{"formula": "Mg5PdIn2", "sg": "I4/mmm", "xc": "GGA-PBEsol", "remark": "doubtful", "enthalpy of mixing ΔH_mix from the Pm-3m end members Pd3In and Mg3In [meV atom⁻¹]": -44.24}
{"formula": "Mg2PdIn", "sg": "P4/mmm", "xc": "MS2", "remark": "doubtful: the cell and its end members may not have kept one structure", "enthalpy of mixing ΔH_mix from the Pm-3m end members Pd3In and Mg3In [meV atom⁻¹]": -165.3}